HSE run on GeO2 [Cmcm] finished: computed band-gap energy = 3.60 eV; vs measured: GeO2 (rutile, P42/mnm): band gap 4.6 eV
r²SCAN run on LiScZn2Sn2 [P3m1], no spin finished: D_calc = 5.82 g cm⁻³, atomization energy per atom = 2.92 eV/atom, D(E_F) = 0.13 per eV per atom
r²SCAN run on Ru2MnIn [Fm-3m] finished: largest site-resolved magnetic moment = 3.43 Bohr magnetons, saturation magnetization = 0.00 T, abs(P(E_F)) = 0.0 %, min(E_non-FM) − E_FM = -32 meV per magnetic atom
GGA-PBE run on TlBa2NbO6 [Fm-3m] finished: ΔH_f = -2.33 eV/atom
r²SCAN run on EuSi [Cmcm] finished: volume = 24.9 Å^3/atom
r²SCAN run on Lu2Co9Ge8 [P6/mmm] finished: volume = 13.3 Å^3/atom
r²SCAN run on Li2Ir [P-3m1] finished: D_calc = 7.88 g cm⁻³, atomization energy per atom = 3.58 eV/atom, D(E_F) = 0.54 per eV per atom
r²SCAN+rVV10 run on InRe3Se4Br2 [P-1] finished: D_calc = 7.59 g cm⁻³, energy relative to the most stable decomposition products = 32 meV/atom, atomization energy per atom = 4.59 eV/atom
r²SCAN run on CsYCd2Te4 [P3m1] finished: volume = 37.7 Å^3/atom
r²SCAN+D4 run on Ag2TeBr6 [R-3] finished: D_calc = 5.12 g cm⁻³, energy relative to the most stable decomposition products = 5 meV/atom
r²SCAN+U run on Ba2Co2O5 [Pmn2_1] finished: net magnetic moment μ = 0.00 μ_B/atom
GGA-PBE run on Be2B3 [R-3m] finished: D_calc = 2.34 g cm⁻³, energy relative to the most stable decomposition products = -4 meV/atom, atomization energy per atom = 5.26 eV/atom, D(E_F) = 0.11 per eV per atom
GGA-PBE run on Mg2FeH6 [Fm-3m] finished: computed smallest direct gap = 1.88 eV
r²SCAN+U run on MnReCl6 [P312] finished: volume = 26.3 Å^3/atom
GGA-PBE run on Ca3SbN [Pm-3m] finished: ΔH_f = -1.10 eV/atom
GGA-PBE run on LaPaN2Te [I4mm] finished: ΔH_f = -1.69 eV/atom